* gas-phase dissociative electron attachment e⁻ + MoCl(NCMe)2 → Mo(NCMe)2 + Cl⁻, NCMe: acetonitrile: CCSD(T)//ωB97X-D3(BJ) (remark: not checked against measurements; some of this molecule's thresholds have a large triples correction) thermochemical threshold E_th(0 K) 1.14 eV
* CH3CH(CH3)OH* dissociation to CH3C(CH3)OH* + H* on PF3/Rh(111) with 3.0 PF3 species/nm², 1.01 nm² cell: RPBE//rev-vdW-DF2 (remark: any barrier to entering the layer is left out) E_TS − E(gas-phase reactant) 1.29 eV
* α-cristobalite SiO2(101) with 4.9 single silanols per nm², band of the O-H stretch of OH bonded to Si (one mode per cell) at the reacting site before the step O-MoOCl3* + NH3 → O-MoOCl2(NH2)* + HCl (earlier: MoOCl4 binds at O-H and loses Cl as HCl), 1.6 nm² cell: rev-vdW-DF2 average length of the stretching bonds 0.973 Å
* sinoite (disilicon dinitride oxide), hafnium interstitial defect, in the lowest form on its migration path: DFT-HSE06 (remark: the supercell may bias an open shell's anisotropy; not checked against measurements) min eig(P_ij), elastic dipole tensor, q = +2, E_F − E_VBM = 0 (positive for expansion) -6.6 eV, elastic dipole P_mid (intermediate eigenvalue, positive for outward expansion of the crystal), charge +2, E_F = VBM 1.0 eV, largest principal elastic dipole component, q = +2, Fermi level referenced to and set at the VBM (positive sign for lattice dilation) 8.3 eV
* (11-20) face of 4H-SiC, initially bare, after uptake of 7.5 S per square nanometre, removal of one surface atom as CS2(g), 1.07 nm² cell: r2SCAN+rVV10 (remark: not checked against measurements; an upper bound) removal energy at the easiest site found, with any ligands taken from the surface 4.47 eV
* cubic ordered Ga0.75Al0.25P in P-43m, tungsten interstitial defect, an ordered alloy: DD-RSH-CAM (remark: a lower state may be missing; spin-orbit coupling matters here, and is left out; less sure for a partly filled d or f shell; a charge may not be stable; this method missed its lab check) E(3+/2+) - E_VBM 0.16 eV, E_CBM - E(3+/2+) 2.21 eV
* gallium arsenide (GaAs), gallium-site chromium, charge 0, spin 3/2, about C3v symmetry, nucleus: As with 3 Ga at 2.44 to 2.47 Å and 1 Cr at 2.46 Å, 2.46 Å from the atom with the most spin, mean of 3 alike: r2SCAN on HSE06 geometries (remark: the isotropic part lacks core polarization; in a test radical the isotropic part was over 25% off the all-electron value) ⁷⁵As isotropic hfcc -39.7 MHz, axial component T of the As-75 hyperfine tensor (A∥ = a_iso + 2T) -14.1 MHz
* hexagonal boron nitride, antisite boron on the nitrogen sublattice complexed with antisite boron on the nitrogen sublattice, at the measured lattice, charge 0: DFT-r2SCAN avg. Bader charge (2 B sites, 2.5 Å from defect center) 1.61 e, Bader atomic charge at a single N site (distance to defect centre: 2.6 Å) -2.27 e, avg. Bader charge (2 N sites, 3.3 Å from defect center) -2.22 e, avg. Bader charge (2 N sites, 3.4 Å from defect center) -2.22 e, avg. Bader charge (2 N sites, 3.6 Å from defect center) -2.19 e, Bader atomic charge at a single B site (distance to defect centre: 3.7 Å) 2.23 e
* Al(CH3)3 + SiHCl → Al(SiHClCH3)(CH3)2 (insertion, gas phase): ωB97M-V//ωB97X-D3(BJ) (remark: an atom bridges the metal and another atom in the product) Δ_rH(298 K) -180.9 kJ mol⁻¹, ΔG_r at 1 bar and 100 °C -119.5 kJ mol⁻¹, ΔG_r at 1 bar and 200 °C -103.2 kJ mol⁻¹, ΔG_r at 1 bar and 300 °C -87.1 kJ mol⁻¹, ΔG_r at 1 bar and 400 °C -71.2 kJ mol⁻¹
* HCl* dissociation to Cl* + H* on Si-terminated Mo3Si(110) at a preadsorbed C density of 8.9 nm⁻², 1.35 nm² cell: harmonic transition-state theory on RPBE//rev-vdW-DF2 (remark: the surface itself rearranges; may include a further rebuilding of the surface; any barrier to entering the layer is left out) log10 of the reactive sticking probability at 300 °C, assuming no blocking by the layer -5.7
* Ge dangling bond (backed by three O) with added Cl near the interface of nitrided GeO2 on Ge(001), 5.1 Å into the amorphous GeO2 from interface 1: DFT-r2SCAN (remark: one site in one model; shallow levels aren't counted; a lower structure may be missing) charge state of lowest formation energy over the whole Ge band gap 0.00 e
* clean, distorted cubic TaN(100) surface, O atom (in Cl4MoO; bonded to Mo, and to Ta of the surface) of reacted MoOCl4 (split into Cl4Mo (on N and Ta) and O (on Ta)), coverage 0.65 per nm²: r2SCAN+rVV10 (remark: the thin slab distorts; the surface is metastable, as it has a lower form; other products may be lower) r(O-Mo) 2.13 Å, O–Ta bond length to the surface 1.79 Å, Δz above the uppermost heavy atom of the adsorbate-free surface 1.5 Å
* H⁺ fragment ion production via e⁻ + SeH(NiPr2) → Se(NiPr2) + H⁺ + 2e⁻ in the gas phase: B2GP-PLYP-D3(BJ)//ωB97X-D3(BJ) (remark: not checked against measurements) thermochemical threshold E_th(0 K) 16.05 eV
* TiC in Fm-3m, In on C's site, rich limits set by the pure elements or spontaneous vacancies, ignoring other compounds: DFT-r2SCAN (remark: not checked against measurements) In impurity formation energy in the Ti-rich limit, referenced to bulk In 5.54 eV, In impurity formation energy in the C-rich limit, referenced to bulk In 6.34 eV
* hexagonal lanthanum oxide, oxygen-site nitrogen, net spin 1 μB at charge +2 and 0 μB at charge +1: DFT-r2SCAN (remark: one charge is never the lowest (negative U); the host also self-traps holes; such energies were too low in their lab check) photon energy of vertical emission on hole capture at charge +1, if radiative 0.14 eV, vertical valence-band-to-defect transition energy, initial charge +2 2.47 eV
* bare bixbyite In2O3(111), recoil ejection of In from the surface, kick 25° from the outward normal at a random open azimuth to the In atom, which has 5 In-O bonds to the surface and lies 0.87 Å below the highest atom, 1.78 nm² cell at 0 K, one trajectory after a recoil of 17.47 eV: r2SCAN molecular dynamics kinetic energy of In along the surface normal at t = 88.96 fs 5.39 eV, kinetic energy of In along the surface normal at t = 108.15 fs 4.35 eV, kinetic energy of In along the surface normal at t = 125.82 fs 3.62 eV, kinetic energy of In along the surface normal at t = 146.82 fs 3.04 eV, kinetic energy of In along the surface normal at t = 170.82 fs 2.68 eV
* germanium (100) surface in the 2×1 reconstruction with one hydrogen atom at each end of every dimer, etch step (*Ge)2(*GeH)Ge• + PF5(g) → (*Ge)2(*GeH)GeF + PF4(g) (the dangling bond taking F from PF5), 1.28 nm² cell: r2SCAN+rVV10 (remark: a state is metallic, and so sensitive to the k-mesh) ZPE correction to the reactant adsorption energy -0.02 eV
* GeO2 in non-crystalline form, reaction Ge-O + HCl → Ge-Cl + H-O of one molecule with one Ge-O bond, at one 1.75 Å bond picked as typical, with the attacked Ge bonded to 4 O, and the leaving O to 2 Ge at an angle of 126° to the bond, before the molecule comes: r2SCAN+rVV10 (remark: a learned potential made the glass) Bader charge on the attacked Ge atom 2.52 e, q_Bader(leaving O) -1.23 e
* T-phase (P42/nmc) Hf0.5Zr0.5O2 (100) film with 8 layers of metal ions and vacuum on both sides, indexed on a 3.6 × 3.6 × 5.2 Å cell, Hf and Zr in alternate planes, with 1 HF taken up on each face per 37 Å² cell: one-shot HSE06 on r2SCAN+rVV10 orbitals and geometries (remark: not checked against measurements; the bare film is only metastable; it may have no barrier to the lower form; only metastable) [E(slab + n HF) − E(bare slab) − n E(HF)]/n -2.729 eV
* reaction Ti(CH3)Cl3(g) + 7/2 SiH3CH3(g) → TiSi2(s) + 3/2 SiCl2(g) + 3 H2(g) + 9/2 CH4(g): optB88-vdW//rev-vdW-DF2 (remark: this method missed its lab check, putting depositions too far uphill) reaction energy without zero-point or thermal corrections 0.26 eV, ΔG at 200 °C with each gas at 1 bar -1.91 eV, ΔG at 300 °C with each gas at 1 bar -2.37 eV, ΔG at 400 °C with each gas at 1 bar -2.83 eV
* monoclinic zirconia, zirconium-site niobium complexed with oxygen-site fluorine, charge 0, spin 1, on the O site with 3 Zr at a mean 2.09 Å, about C1 symmetry, nucleus: O with 3 Zr at 2.13 to 2.23 Å and 1 Nb at 2.20 Å, 2.2 Å from the atom with the most spin: DD-PBE0 on HSE06 geometries isotropic ¹⁷O hyperfine constant A_iso 1.26 MHz, axial component of the ¹⁷O hyperfine tensor, (A∥ − A_iso)/2 -1.78 MHz, C_Q(¹⁷O) -0.74 MHz, spin density integrated over the atom's Voronoi cell 0.065 electrons
* bare α-Al2O3 (1-102) substrate, surface Al atom (bonded to 5 O, and to Cl of the adsorbate; 0.1 Å below the adsorbate-free surface's top heavy atom) beside reacted HCl (split into Cl (on Al) and H (on O)), coverage 0.82 per nm²: PBEsol ΔSCF on r2SCAN+rVV10 geometries (remark: its lab check passed, but had no case like this; other products may be lower) Al 2p3/2 binding energy shift relative to the substrate peak 0.08 eV
* Mo-doped rutile GeO2 (P42/mnm) with 6.25% of the Ge sites substituted (2.2×10²¹ cm⁻³), periodic array of neutral dopants, at the undoped r2SCAN lattice, site symmetry mmm: DFT-r2SCAN (remark: not checked against measurements) mean bond distance between the molybdenum atom and its first neighbours 1.981 Å, smallest interatomic separation between Mo and its nearest neighbors (NN) 1.970 Å, largest distance from Mo to a nearest neighbor 1.986 Å, Mo displacement from the substitutional site 0.00 Å, total magnetization per dopant atom 2 μB, average nearest-neighbor distance of the replaced atom in the undoped crystal 1.888 Å
* N_O near the a-Al2O3/a-InGaZnO4 interface, 5.2 Å into the amorphous Al2O3 from interface 2, at a site bonded to 3 Al: DFT-HSE06 (remark: one site in one model; one charge is only metastable; a nearby site is lower; a lower state of another sort isn't counted; includes a wider rearrangement of the stack; not converged with the cell's size; an unsure charge correction; this method missed its lab check) E(+4/+3) − E_V, with E_V of amorphous InGaZnO4 3.02 eV, (+4/+3) charge transition level below the CBM of amorphous InGaZnO4 -0.40 eV, E(+4/+3) − E_V, with E_V of amorphous Al2O3 2.71 eV, (+4/+3) charge transition level below the CBM of amorphous Al2O3 2.73 eV
* amorphous Ga-Zn mixed oxide with a molar Ga-to-Zn ratio of 1:5, Ga atom (bonded to 4 O at 1.83 to 1.85 Å), defect-free, quenched sample 3: r2SCAN with semicore states (remark: such values missed their lab check; a learned potential made the glass) ⁷¹Ga QCC (C_Q) 12.9 MHz
* (2×2)-O/Ru(0001) (0.25 ML, hcp hollow), surface O atom (bonded to 3 Ru, and to Al of the adsorbate; 0.1 Å above the adsorbate-free surface's top heavy atom) beside intact adsorbed AlMeCl2, coverage 0.99 per nm²: PBEsol ΔSCF on r2SCAN+rVV10 geometries (remark: its lab check passed, but had no case like this) E_B(O 1s) (E_F = 0, calibrated to one experimental line) 531.06 eV
* corundum-type gallium oxide, silicon interstitial defect, charge +4, no free-carrier scattering, averaged over directions: HSE06 (partly with r2SCAN force constants) + T-matrix and Boltzmann transport (remark: the same calculation in r2SCAN missed its lab check on dopants that give free carriers; the defect's scattering is probably a little low) κ_L at 300 K with 1 × 10¹⁷ defects/cm³ 14.7 W/(m K), lattice component of the thermal conductivity at 300 K with 1 × 10¹⁸ defects per cm³ 14.6 W/(m K), phononic thermal conductivity at 300 K with 1 × 10¹⁹ defects per cubic centimetre 14.0 W/(m K), lattice thermal conductivity at 300 K for a defect concentration of 1 × 10²⁰ cm⁻³ 10.7 W/(m K), lattice thermal conductivity (LTC) with 1 × 10^21 defects/cm^3 at T = 300 K 5.45 W/(m K)
* the reaction Ir(C2H4)(Cp)* → Ir(Cp)* + C2H4* on Ir(100): r2SCAN+rVV10//rev-vdW-DF2 (remark: the same calculation in rev-vdW-DF2 missed its lab check; an adsorbate's ring lies on the surface, and has nearly left its metal; close to its periodic image, so may depend on the cell's size) activation energy (E_a) relative to the adsorbed reactant state 0.97 eV
* sphalerite (zinc sulfide), zinc-site silicon: r2SCAN with HSE06 band edges (remark: a further charge may be stable) maximum stable charge state 2 e, lowest thermodynamically stable charge state 0.00 e
* clean (110) surface of AlAs, neutral Ge atom on Al's site, 1.36 nm² cell: HSE06-D3(BJ)//r2SCAN+rVV10 (remark: r2SCAN+rVV10 missed its lab check) ΔE_seg(L6→L1, the top layer), negative for favourable segregation -1.03 eV
* HCHO* dissociation to CH2* + O* on (CH3)3CN/Mo(110) with 2.9 (CH3)3CN species/nm², 1.75 nm² cell: rev-vdW-DF2 (remark: this method missed its lab check on clean surfaces' barriers) activation energy (E_a) relative to the adsorbed reactant state 0.43 eV, activation barrier for the back reaction starting from separately adsorbed products 2.15 eV
* amorphous In-Zn oxide (In:Zn = 1:1), H atom (neighbours Zn at 1.60 Å (which has 3 O), In at 2.02 Å (5 O); nearest O at 2.38 and 2.69 Å) at interstitial H (charge -1; as H on metal; nearest metals Zn at 1.6 Å, In at 2.0 Å, Zn at 2.4 Å, Zn at 2.7 Å and Zn at 3.1 Å): LAK on r2SCAN geometries (remark: such values missed their lab check, which had only other elements; a learned potential made the glass; usually not the lowest form at this charge; includes a lasting rearrangement of the glass) ²H quadrupole coupling C_Q (eQV_zz/h) 0.060 MHz, EFG asymmetry parameter η 0.26